Calculated properties

crystal, symmetry, system, theory, result
tetragonal MnCoIn, I4mm, -, DFT (LDA), DOS within ~0.2 eV of E_F 1.065 states/eV per atom; average band velocity magnitude at E_F 2.103 10⁵ m/s; spin polarisation in the vicinity of the Fermi level -35.91 %; largest local magnetic moment (spin contribution) 2.732 μB; magnetocrystalline anisotropy per atom (positive favours an easy axis over an easy plane) 0.130 meV atom⁻¹; K_MCA (> 0 for an easy axis) 1.528 MJ/m³
tetragonal GdCoIn5, P4/mmm, -, PBEsol+U+SOC, DOS within ~0.2 eV of E_F 0.345 states/eV per atom; largest local magnetic moment (spin contribution) 6.892 μB; largest absolute orbital contribution to an atom's magnetic moment 0.010 μB
monoclinic FeAg2CuO4, P2/m, shear strain of +6.75% between the [010] and [001] directions, DFT-r2SCAN, DOS within ~0.2 eV of E_F 0.189 states/eV per atom; spin polarisation in the vicinity of the Fermi level -22.59 %; largest local magnetic moment (spin contribution) 1.745 μB
tetragonal SrIrNiBiSb, P4/nmm, -, SG4, DOS within ~0.2 eV of E_F 0.730 states/eV per atom
tetragonal Fe6InSb, P4/mmm, "biaxial ε_∥ = +3.6%, (001) plane", HSE12, DOS within ~0.2 eV of E_F 0.400 states/eV per atom; spin polarisation in the vicinity of the Fermi level -54.34 %; largest local magnetic moment (spin contribution) 3.300 μB
trigonal Sc3PBi2, P-3m1, -, DFT-PBEsol, DOS within ~0.2 eV of E_F 0.318 states/eV per atom
hexagonal W2TiS6, P-6m2, -, DFT-r2SCAN, DOS within ~0.2 eV of E_F 0.177 states/eV per atom
monoclinic CoCuInSb, P2/m, "uniaxially strained by +1.6% along [010], zero transverse strain", DFT-PBEsol, "DOS within ~0.2 eV of E_F 0.516 states/eV per atom; strain energy per atom 2.156 meV atom⁻¹; uniaxial stress (+ tensile, − compressive) 2.623 GPa"